Calculated properties

Formula; Case; Method; Remark; Thermodynamically stable charge state for all Fermi levels in the GaN gap [e]
Si dangling bond (backed by three N) with added OH near the interface of Si3N4 on the polar faces of GaN; a-Si₃N₄/GaN(0001̄) N-face, interface 2, 1.0 Å into the a-Si₃N₄; DFT-HSE06; "one site in one model; shallow levels aren't counted; a lower structure may be missing"; 0.00
N dangling bond (backed by three Ga) with added H near the interface of Al2SiO5 on GaN(0001); 1.3 Å from the Al₂SiO₅/N-face GaN(0001̄) interface (interface 2), on the GaN side; DFT-r2SCAN; "one site in one model; shallow levels aren't counted; a lower structure may be missing"; 0.00
N dangling bond (backed by three Ga) with added H near the interface of Al2O3 on GaN(0001); 1.2 Å from the Al₂O₃/N-face GaN(0001̄) interface (interface 2), on the GaN side; HISS; "one site in one model; shallow levels aren't counted; a lower structure may be missing"; 0.00
an N dangling bond (backed by three Ga) with added H near the interface of SiO2 on GaN(1-100); 1.0 Å into the GaN from interface 1; HISS; "one site in one model; shallow levels aren't counted; a lower structure may be missing"; 0.00